DFT results

Formula  Symmetry  Functional  Remark  Result
tetragonal TmCo4Sn6  I-42m  DFT-r2SCAN  4f moments left out  largest atomic moment 0.38 μB; magnetisation 0.07 T; size of the spin polarisation at Fermi level 17 %; lead of parallel spins over the best other order 7 meV per magnetic atom
orthorhombic Co7Ge4  Cmcm  DFT-r2SCAN  -  largest atomic moment 1.86 μB; magnetisation 0.73 T; size of the spin polarisation at Fermi level 40 %; lead of parallel spins over the best other order 8 meV per magnetic atom
MnTcO5  I-4  DFT-r2SCAN  the magnetic order is undecided  largest atomic moment 2.99 μB; magnetisation 0.51 T; lead of parallel spins over the best other order 1 meV per magnetic atom
tetragonal SrCaY2Co2Ru2Si4  P4mm  DFT-r2SCAN  the magnetic order is undecided  largest atomic moment 0.82 μB; magnetisation 0.00 T; size of the spin polarisation at Fermi level 0.00 %; lead of parallel spins over the best other order 0.0 meV per magnetic atom
CrCo7As24  R-3  DFT-r2SCAN  the magnetic order is undecided  largest atomic moment 2.59 μB; magnetisation 0.06 T; lead of parallel spins over the best other order -1 meV per magnetic atom
orthorhombic Ni5OF8  Immm  r²SCAN+U  -  largest atomic moment 1.75 μB; magnetisation 0.00 T; lead of parallel spins over the best other order -27 meV per magnetic atom
triclinic V7SiO20  P-1  r²SCANh  -  largest atomic moment 0.47 μB; magnetisation 0.00 T; lead of parallel spins over the best other order -5 meV per magnetic atom
LiY7Cu16O32  P1  DFT-HSE06  the magnetic order is undecided  largest atomic moment 0.71 μB; magnetisation 0.04 T; lead of parallel spins over the best other order -1 meV per magnetic atom